Compound	Space group	Case	Theory	Remark	Result
Li$_{2}$SiS$_{3}$	Cmc2$_{1}$	-	r2SCAN, without spin-orbit coupling, over all directions	-	effective mass of electrons 0.66 m₀
Mn$_{9}$Nd$_{7}$O$_{28}$	Pm	temperature: 300	Boltzmann equation in r2SCAN+U	without scattering by spins	κ$_{l}$,avg at T = 300 K from r²SCAN+U 2.25 W/m·K; κ$_{lat}$ along the lowest-conductivity axis (T = 300 K, BTE, r²SCAN+U) 1.99 W/m·K; r2SCAN+U Boltzmann-transport phonon thermal conductivity anisotropy factor (highest/lowest direction) at T = 300 K 1.34
InWO4	Pmn21	no spin	r2SCAN	-	computed electronic band gap 3.40 eV
Al$_{9}$O$_{14}$NF$_{2}$	P-1	-	r2SCAN+rVV10	-	net spin moment 0.00 Bohr magnetons per atom